Formula	Space group	Case	Functional	Result
La2Pt2SbAs	C2/m	-	DFT (PBEsol)	bulk modulus 103 GPa
ordered In0.8Ga0.2Sb	Imm2	-	SOGGA11	energy of formation 0.0 eV per atom
NbAs (niobium monoarsenide)	I41md	biaxial ε_∥ = +2.4%, (100) plane	PBEsol+DMFT	largest lasting moment of a d shell in the paramagnet 0.046 μB; largest instantaneous moment of a d shell 1.737 μB; mass enhancement of the quasiparticles 1.101
Li2InBS4	I-4	-	DFT (r2SCAN)	density 2.953 g/cm³; mean distance to the nearest neighbour 2.137 Å; lattice constant a 5.530 Å; lattice constant c 9.846 Å; mean distance from the In site to its 4 nearest neighbours 2.474 Å
LiIrSe2	R-3m	-	r2SCAN+D3(BJ)	energy of formation -0.7 eV per atom
Ba2SrNb2O8	R-3m	-	vdW-DF3-opt2	calculated band gap 4.4 eV
Li2ZnBrCl3	Cm	-	vdW-DF-cx	calculated band gap 4.1 eV
TiSiC2	P-4m2	+2% [001] uniaxial strain	DFT (r2SCAN)	lattice constant a 3.162 Å; lattice constant c 9.444 Å; density 3.516 g/cm³; mean distance to the nearest neighbour 1.951 Å; shortest distance from C to its first shell of neighbours 1.906 Å; longest distance from C to its first shell of neighbours 2.047 Å
Mo5Pt3	Cmmm	-	PET-MAD-S 1.6 (machine-learned potential)	energy of formation -0.2 eV per atom
LaAg2Al2	I4/mmm	under uniaxial strain of +3% in the [110] direction, other dimensions fixed	hybrid DFT (HSE06)	lowest optical phonon at the zone centre (negative if imaginary) 50.76 cm⁻¹
ordered Mg0.4Cd0.6Se0.2Te0.8	R3m	biaxial ε_∥ = +0.8%, (10-10) plane	DFT (PBEsol)	volume 33 Å³ per atom
Nb2CSb	P63/mmc	using the Hf2CSb cell parameters	HISS	density of states within about 0.2 eV of the Fermi level 0.508 states/eV per atom